Computed values

formula, space group, system, functional, remark, formation enthalpy [eV]
Cs2PtSSe, Imm2, "neutral S-on-Se antisite, 35-atom cell, from the pure elements", PET-OMat-S (machine-learned potential), -, -0.01
S7 Ta2 Te1 W2, P3m1, "neutral tellurium antisite on the sulfur site (site 3 of 7), 36 atoms per supercell, pure elements as reference", r²SCAN+D3(BJ)+SOC, -, 1.29
Ga3 In1 N4, Pmm2, "neutral gallium antisite on the indium site, 32 atoms per supercell, pure elements as reference", DFT (LDA), doubtful: it includes the strain energy of another functional's geometry, -1.14
Ga1 Hf4 N2 Zn1, P-6m2, "neutral zinc vacancy, 32 atoms per supercell, pure elements as reference", PET-OMat-S (machine-learned potential), -, 1.87